DFT results

Se1 V1 (P63/mmc, No. 194) / DFT (PBE) (remark: not the ground state) / net magnetization: 1.12 μB per atom
Co1 Mn1 Pd3 Pt3 (P-4m2, No. 115) / WC / net magnetization: 0.96 μB per atom
Ni6InSi6 (P6/mmm) / DFT (PBE) / net magnetization: 0.00 μB per atom
B4 Co1 Fe3 (Imm2, No. 44), under uniaxial strain of +0.5% in the [100] direction / revPBE / net magnetization: 0.56 μB per atom
MnVP2Br2 (Pm) / MS2 / net magnetization: 0.52 μB per atom
CsCl-type CoSi, at 1.5 GPa / WC / net magnetization: 0.23 μB per atom
Ge1 Mn1 O3 (R3c, No. 161) / DFT (r2SCAN) (remark: not the ground state) / net magnetization: 1.00 μB per atom
Cr1 N3 Nb1 Zr1 (I4mm, No. 107), biaxially strained by +0.5% in the (001) plane / DFT (PBE) / net magnetization: 0.00 μB per atom